DFT results

hydroxylated α-cristobalite SiO2(101) (4.9 OH/nm², single silanols), etch step (*NH)SiF3 + H2O(g) → *NH2 + SiF3(OH)(g) (H2O breaking the last Si-N back bond), 1.63 nm² cell; r2SCAN+rVV10; ZPE correction to the activation energy from the adsorbed state -0.07 eV; zero-point correction to the barrier measured from the separated reactants 0.02 eV; ZPE correction to the reactant adsorption energy 0.09 eV; zero-point energy correction to the reaction energy from separated reactants to separated products 0.04 eV
Si(100) 2×1 with both atoms of every dimer bearing one H, etch step (*Si)Si(OH)3 + H2O(g) → *SiH + Si(OH)4(g) (H2O breaking the last Si-Si back bond; once the site has reacted with 2 H2O), 1.18 nm² cell; HSE06-D3(BJ)//r2SCAN+rVV10 (remark: not checked against measurements); pre-reaction adsorption energy, negative for a bound state -0.42 eV; energy change of reaction, separated reactants to products after desorption -0.88 eV; ΔE from separated reactants to adsorbed products, prior to desorption -1.33 eV; E_des(product) 0.44 eV
amorphous indium gallium zinc oxide with an atomic ratio of In:Ga:Zn = 1:3:2, Zn atom (bonded to 4 O; 3.23 Å from the defect) at an O vacancy holding one H (charge -1; as H on metal; the missing O was bonded to 2 In and 1 Ga; nearest metals Ga at 1.8 Å, In at 1.8 Å, In at 2.0 Å, Ga at 3.2 Å and Ga at 3.2 Å); LAK on r2SCAN geometries (remark: such values missed their lab check; a learned potential made the glass; it may ionize in a larger cell; metals trap two of the electrons, and in HSE06 such forms are almost never as stable as charge +1); nuclear quadrupole coupling constant C_Q of ⁶⁷Zn 24.2 MHz
an extra Cu atom in amorphous TeO2, charge +1, mean over cells; r2SCAN+rVV10 on r2SCAN geometries (remark: not checked against measurements; a learned potential made the glass); overall barrier to travel 10 Å from the most stable position 0.93 eV
h-BN-like GaN with 18.8% Si and 6.25% compensating vacancies on the cation sublattice, constrained to be planar, stress-free, one quasi-random Ga36Si9N48 cell; r2SCAN+rVV10; crystal volume per cation-sublattice site 21.20 Å3; ratio of the c to the a lattice parameter 1.450
the third transition state in the aqueous cleavage of the Si-O bond of Si(OSiH3)(OH)2-OSiH3 (a cluster model of SiO2) by HF, 3 further explicit waters, etchant at 1 mol/L, associative path; at this point: Si-O breaks; B3LYP-D4/C-PCM; distance between the central Si and the leaving O 2.275 angstrom; imaginary-mode frequency ν_i (magnitude) 146 cm^-1
the gas-phase dissociation SnCl2(py) → SnCl2 + pyridine, py: pyridine; r2SCAN-D4//ωB97X-D3(BJ) (remark: not checked against measurements); bond dissociation energy at 0 K 1.04 eV
the reaction Al(CH3)F* → Al(CH3)* + F* on Mo(321); RPBE//rev-vdW-DF2; activation energy (E_a) relative to the adsorbed reactant state 0.09 eV